1. Sn2(PO4)Cl [Ama2]: DFT-r2SCAN net spin moment 0.00 μ_B/atom
2. NaAlS2 [C2/c]: DFT-HSE06 calculated lowest direct bandgap 4.37 eV
3. BaNiRuAs2 [P4/nmm]: DFT-r2SCAN ΔEf -0.77 eV atom⁻¹
4. Rh4Bi3Sb [Pm]: DFT-r2SCAN cell volume per atom 20.1 A^3/atom
5. Pt7Cu [Fm-3m]: DFT-PBE D_calc 19.49 g/cm^3, ΔE vs. competing phases -29 meV atom⁻¹, cohesive energy per atom 5.36 eV atom⁻¹, DOS at EF 1.28 per eV per atom; vs experiment: density 19.958 g/cm³ (kitagohaite, Ca7Ge type, calculated from X-ray cell)
6. Ti2Co4SnSi [R-3m], transition: Curie: PBE force theorem force-theorem Weiss temperature 502 K, energy width of the spin-wave dispersion within the force-theorem approach 614 meV, force-theorem spin wave stiffness coefficient 318 meV Å²
7. Rb4Fe2S5 [P-1]: DFT-PBE cell volume per atom 31.4 A^3/atom
8. Na2TlSbTe4 [I-42m]: r2SCAN+rVV10 calculated lowest direct bandgap 0.56 eV